* Mg<sub>2</sub>FeTeO<sub>6</sub> (P1), for T = 300 K: r2SCAN+U cubic anharmonic force as a percentage of the harmonic force at classical thermal displacements 15, % of heat-carrying phonon scattering from 4ph processes 4, 100 × κ<sub>C</sub>/(κ<sub>P</sub> + κ<sub>C</sub>) 3
* Fr<sub>2</sub>Ti<sub>2</sub>O<sub>5</sub> (C2/m), for T = 300 K: r2SCAN+U cubic anharmonic force as a percentage of the harmonic force at classical thermal displacements 16, % of heat-carrying phonon scattering from 4ph processes 14, 100 × κ<sub>C</sub>/(κ<sub>P</sub> + κ<sub>C</sub>) 8
* TiVO<sub>4</sub> (C2/m), for T = 600 K: r2SCAN+U cubic anharmonic force as a percentage of the harmonic force at classical thermal displacements 21, % of heat-carrying phonon scattering from 4ph processes 14, 100 × κ<sub>C</sub>/(κ<sub>P</sub> + κ<sub>C</sub>) 19
* Ce<sub>2</sub>N<sub>2</sub>Se (P-3m1), for T = 600 K: DFT-r2SCAN cubic anharmonic force as a percentage of the harmonic force at classical thermal displacements 17, % of heat-carrying phonon scattering from 4ph processes 10, 100 × κ<sub>C</sub>/(κ<sub>P</sub> + κ<sub>C</sub>) 3